DFT results

compound, space group, system, functional, remark, result
Ti₂BaO₅ (111) surface, Pnma, -, r²SCAN, -, surface energy γ 0.8 J/m2
Mo₃CoSb₄O₄F₃₆, P1, -, r2SCAN+U+rVV10, -, crystal density 3.92 g cm⁻³; decomposition energy ΔE_d (compound minus competing phases) 101 meV atom⁻¹
Ga₂Te₂S, Imm2, -, "the study of doping limits (r2SCAN+rVV10, against HSE06's band edges)", -, n-type doping limit below the conduction band minimum 0.209 eV; p-type Fermi level limit above E_v 0.40 eV
InAsO₃, Pnma, -, r2SCAN+rVV10, -, crystal density 6.37 g cm⁻³; decomposition energy ΔE_d (compound minus competing phases) 23 meV atom⁻¹; atomisation energy per atom 4.41 eV/atom
Bi3OSe3, P63/m, (0001) surface, r2SCAN+rVV10, -, work function 3.9 eV
NbZr₁₆Pb₁₅O₄₈, P1, -, r²SCAN, -, atomic volume 15 Å3/atom
Pt₄Si, P4/nmm, -, r²SCAN, -, elastic shear modulus 72 GPa; modulus of elasticity 197 GPa
NdCsTe₂, R3̄m, -, DD-r2SCANH, 4f levels left out, calculated band-gap energy 2.3 eV
MgTb₂Ge₂, P4/mbm, -, r²SCAN, -, crystal density 7.21 g cm⁻³; decomposition energy ΔE_d (compound minus competing phases) -29 meV atom⁻¹; D(E_F) 0.26 per eV per atom
Ta₃Si₄ (001) surface, I4/mmm, -, r²SCAN, -, surface energy γ 1.6 J/m2
BiErCl₆, Amm2, -, r2SCAN+rVV10, -, bulk modulus K 31 GPa
Bi₂Sn₅In₂, C2/m, -, r2SCAN+rVV10, -, crystal density 8.18 g cm⁻³; decomposition energy ΔE_d (compound minus competing phases) 162 meV atom⁻¹; atomisation energy per atom 2.94 eV/atom; D(E_F) 0.46 per eV per atom
PbNi₅Sc₁₂, Immm, -, r²SCAN, -, elastic shear modulus 33 GPa; modulus of elasticity 88 GPa
IrTi₃O (130) surface, Cmcm, -, the study of adsorption in BEEF-vdW (on RPBE's structures), -, σ_BEEF-vdW(ΔE_ads(O)) 0.33 eV; BEEF-vdW uncertainty in the adsorption energy of OH 0.28 eV; σ_BEEF-vdW(ΔE_ads(O) − ΔE_ads(OH)) 0.16 eV
Nb₄CrCu₈Y₃Sr₈O₃₂, P1, -, r2SCAN+U, the magnetic order is undecided, net magnetization 0.1 μ_B/atom
BiGaO3, Pcca, neutral Ga vacancy, r²SCAN, -, net moment change per monovacancy (ΔM_vac) 1 Bohr magnetons